Computed values

We ran r2SCAN on PBEsol geometries on randomly placed H atoms on N sites in HfN (Fm-3m) (2.9 per 100 lattice sites, or 6% of the N sites) and found that its DOS at EF is 0.30 states/(eV atom). When the gas-phase dissociation GeMeI2⁺ → GeMeI + I⁺ is calculated with ωB97M-V//ωB97X-D3(BJ) (remark: not checked against measurements), the ΔE_diss(0 K) is 4.44 eV. We ran rev-vdW-DF2 on the reaction Al(C2H5)3Cl* + RhCl2* → Al(C2H5)2Cl* + Rh(C2H5)Cl2* on Al/Rh-terminated RhAl(110) (remark: this method puts whole depositions too far uphill) and found that its ΔE of reaction with adsorbates at infinite separation is -0.75 eV. We ran r²SCAN on Sn-site Mo in rutile tin dioxide (in the q = +2 charge state) and found that its d(Mo–O) for the 4 closest O atoms is 1.92 angstrom, its radial force constant kr between Mo and each of its 4 nearest O neighbours is 7.9 eV/Å², its Mo–O distance (5th to 6th nearest O atoms) is 1.95 angstrom and its bond-stretching force constant k between Mo and its 5th through 6th closest O atoms is 5.5 eV/Å². We ran HSE06 ΔSCF on r2SCAN+rVV10 geometries on Si(100)-(2×1) with the dangling bond of every dimer atom saturated by one F and found that its Si 2p3/2 binding energy (interior line, about 6 Å deep, referenced to the vacuum level, calibrated to one measured line) is 105.72 eV. We ran scalar-relativistic LDA on a pair of neutral Mg and Ca atoms in vacuum (b = 0 trajectory on the lowest electronic state found, as a function of relative translational energy) (remark: not checked against measurements) and found that its distance of closest approach at 1000 eV is 0.4165 angstrom and its distance of closest approach at 3000 eV is 0.255 angstrom. When a Zn atom (bonded to 5 O; to 4 O without the defect; 2.63 Å from the defect) at interstitial H (charge -1; as a hydroxyl; nearest metals Zn at 2.5 Å, Zn at 2.6 Å, Zn at 2.6 Å, In at 2.9 Å and In at 2.9 Å) in amorphous mixed oxide of indium, gallium and zinc in the atomic proportions 5:1:3 is calculated with r²SCAN (remark: not checked against measurements; a learned potential made the glass; metals trap two of the electrons, and in HSE06 such forms are almost never as stable as charge +1; includes a lasting rearrangement of the glass; without the cell's charged background, about 0.2 eV higher per unit of positive charge; with the core hole its sign may differ), the initial-state zinc 1s core-electron binding energy minus its mean value in the film without defects is -0.16 eV and the change in the atom's initial-state Zn 1s binding energy on introducing the defect is -0.03 eV. We ran HSE06 on r2SCAN geometries on a Ga atom (neighbours O at 1.81, 1.83, 1.86 and 1.91 Å; nearest metal Ga at 3.02 Å; 2.25 Å from the defect) at an O vacancy (charge +1; the missing O was bonded to 3 Ga; nearest metals Ga at 1.9 Å, Ga at 2.3 Å, Ga at 2.5 Å, Ga at 2.7 Å and Ga at 2.9 Å) in amorphous Ga2O3 (a-Ga2O3) (remark: not checked against measurements; a learned potential made the glass; the structure isn't a minimum in HSE06; this method's Ga and In couplings were 30 to 70% too small in two measured radicals; the isotropic part lacks core polarization; this form is never the stable one in HSE06) and found that its ⁶⁹Ga isotropic HFC constant is 39.7 MHz, its smallest-magnitude ⁶⁹Ga A-tensor principal value is 37.1 MHz, its intermediate-magnitude ⁶⁹Ga A-tensor principal component is 37.3 MHz and its largest-magnitude principal value of the ⁶⁹Ga hyperfine tensor is 44.8 MHz. We ran RPBE//rev-vdW-DF2 on NH2 on C6H6-precovered Mo(110) (1.7 C6H6/nm²) (slab area 1.75 × 10⁻¹⁴ cm² per cell) (remark: the same calculation in rev-vdW-DF2 missed its lab check on clean surfaces; the clean surface's cell may differ in width) and found that its shift in adsorption energy vs. the clean surface (positive if weaker) is 0.26 eV. When substitutional Cl at the O site in a-InGaZnO with In:Ga:Zn = 2:1:1 (O site, original bond lengths Ga–O 1.87 Å, Zn–O 2.00 and 2.09 Å, In–O 2.06 Å, EF at the CBM, referenced to ½Cl2 and ½O2) is calculated with HISS (remark: a learned potential made the glass; not checked against measurements; one site in one model; may include the glass's own relaxation), the E^f (q = +1) is 2.77 eV and the E^f (q = -1) is 3.54 eV. When a Ga atom (bonded to 4 O; 2.40 Å from the defect) at interstitial H (charge -1; as a hydroxyl; nearest metals Ga at 2.4 Å, Ga at 2.5 Å, Zn at 2.8 Å, Ga at 2.9 Å and Ga at 3.1 Å) in amorphous InGaZnO4 is calculated with r²SCAN (remark: not checked against measurements; a learned potential made the glass; metals trap two of the electrons, and in HSE06 such forms are almost never as stable as charge +1; without the cell's charged background, about 0.2 eV higher per unit of positive charge; with the core hole its sign may differ), the initial-state gallium 1s core-electron binding energy minus its mean value in the film without defects is 0.22 eV and the change in the atom's initial-state Ga 1s binding energy on introducing the defect is 0.32 eV. We ran ωB97M(2)//PBE0-D3(BJ) on the gas-phase reaction SiBr3N(CH3)2 → CH3NCH2 + SiHBr3 (remark: the same calculation in ωB97M-V missed its lab check on main-group barriers) and found that its activation enthalpy at 298 K (one step) is 313.6 kJ mol⁻¹. When the CF3C(O)O/Ru(0001) adsorption system is calculated with RPBE//rev-vdW-DF2 (remark: the same calculation in rev-vdW-DF2 missed its lab check), the E_form using H2O, CH4, HF and H2 gases as references is 4.73 eV. When the separation of gas-phase Ni(OH) into neutral Ni and OH fragments is calculated with CCSD(T)//ωB97X-D3(BJ) (remark: not checked against measurements; spin-contaminated), the BDE(0 K) is 3.45 eV. We ran RPBE//rev-vdW-DF2 on CH3OH* dissociation to CH2OH* + H* at the (0001) surface of cobalt (remark: not checked against measurements) and found that its ΔE of reaction with adsorbates at infinite separation is 0.41 eV. When a Mg atom (in Cl3HfMgO; bonded to O, and to 4 O of the surface) of the adsorbed product of the step Mg-O-H* + HfCl4 → Mg-O-HfCl3* + HCl (earlier: MgCp2 binds at O-H and loses Cp as CpH, then H2O replaces the grafted group's Cp with OH, releasing CpH) on α-cristobalite SiO2(101) slab with single (Q3) silanols at a coverage of 4.9 nm⁻² (0.61 nm⁻² coverage) is calculated with PBEsol ΔSCF on r2SCAN+rVV10 geometries (remark: not checked against measurements; the product may have lower forms), the core-level Mg 2p3/2 binding-energy shift (relative to Mg bonded to 10 C in gaseous MgCp2) is -0.20 eV. We ran optB88-vdW//r2SCAN+rVV10 on bis(tert-butylimido)bis(dimethylamido)molybdenum adsorbed on a-TiO2 slab with 4.1 surface OH per nm² (1.46 nm² of surface per supercell) (remark: not checked against measurements; one patch of a glass that a learned potential made) and found that its adsorption energy of the intact molecule, negative when bound is -1.82 eV. We ran ωB97M-V//PBE0-D3(BJ) on the gas-phase reaction Si(CH2SiMe3)Cl3 → SiCl3 + CH2SiMe3 and found that its BDE at 298 K is 404.9 kJ mol⁻¹, its free energy change ΔG for the reaction at 298 K, 1 bar is 344 kJ mol⁻¹, its free energy change ΔG for the reaction at 500 K, 1 bar is 301 kJ mol⁻¹ and its free energy change ΔG for the reaction at 700 K, 1 bar is 259 kJ mol⁻¹. We ran rev-vdW-DF2 on the reaction AlH(acac)* → Al(acac)* + H* on Al/Ir-terminated IrAl(110) (acac: acetylacetonate) and found that its TS Al···H distance (bond cleavage) is 3.02 angstrom, its magnitude of the TS imaginary frequency with the slab atoms held fixed is 288 1/cm, its q_Bader(ads) at the TS is 1.11 e and its zero-point energy correction to the forward activation energy is -0.08 eV. We ran r2SCAN+rVV10//rev-vdW-DF2 on the reaction Al(CH3)2Cl* + TaI5* → Al(CH3)2ClI* + TaI4* on the Al-terminated Al3Ta(110) surface (remark: the same calculation in rev-vdW-DF2 missed its lab check; close to its periodic image, so may depend on the cell's size; further bonds break past the saddle) and found that its activation energy relative to the separately adsorbed reactants is 0.86 eV. We ran PBEsol on rescaled r2SCAN geometries on the V_Al–N complex in cubic AuAl2 (purple plague) (Fm-3m, cubic) (remark: not checked against measurements) and found that its log10 of the vacancy-to-host-atom ratio at which half of the nitrogen is trapped at 100 °C is -20.0, its log10 of the vacancy-to-host-atom ratio at which half of the nitrogen is trapped at 400 °C is -11.0 and its log10 of the vacancy-to-host-atom ratio at which half of the nitrogen is trapped at 800 °C is -6.8. When the gas-phase reaction MoF5(OtBu) → MoF5 + OtBu is calculated with CCSD(T)//PBE0-D3(BJ) (remark: not checked against measurements), the BDE at 298 K is 292.4 kJ mol⁻¹. When Ga substituting for Ge at the (111) coherent twin boundary in cubic Ge (germanium) (Fd-3m, cubic) (charge state -1, relative to its bulk site) is calculated with PBEsol on rescaled r2SCAN geometries (VASP) (remark: not checked against measurements), the E_site at d = 1.2 Å from the fault center (hexagonal layer) is 0.017 eV, the site energy at 2.1 Å from the fault center (cubic stacking) is 0.019 eV and the site energy at 4.5 Å from the fault center (cubic stacking) is 0.000 eV. We ran r2SCAN ΔSCF on r2SCAN+rVV10 geometries on a surface N atom (bonded to 3 Al, and to Hf of the adsorbate; level with the adsorbate-free surface's top heavy atom; one of 2 alike) beside intact adsorbed HfCl4 on bare, unpassivated (10-10) AlN (1.08 nm⁻² coverage) (remark: its lab check passed, but had no case like this) and found that its N 1s core-electron binding energy (CEBE) from the adsorbate-free substrate's vacuum level on a scale anchored to one measured line is 401.41 eV, its binding energy offset of the nitrogen 1s photoemission peak from the substrate's own peak is 0.30 eV, its initial-state contribution to the N 1s core-level shift relative to the substrate peak is 0.42 eV and its screening component of the substrate-referenced nitrogen 1s binding-energy shift is -0.12 eV.